DFT results

B3LYP run on In3AlO6 (R3), at 9 GPa finished: calculated band-gap energy = 4.0 eV
HSE run on UCo5Si3 (P4/mmm, no. 123) finished: calculated band-gap energy = 0.0 eV
HSE run on Y5ScPt3Pd3 (Imm2) finished: calculated band-gap energy = 0.0 eV
GGA-PBEsol run on NiGeF4 (C2/c, no. 15) finished: calculated band-gap energy = 1.1 eV